Simulation summary

Calculations on In2Ga2AlSb2As3 (Cm, no. 8) with B3LYP (remark: doubtful: it includes the strain energy of another functional's geometry) yield an enthalpy of mixing ΔH_mix from the Cm end members In2Ga2AlSb5 and In2Ga2AlAs5 of 6.227 meV atom⁻¹.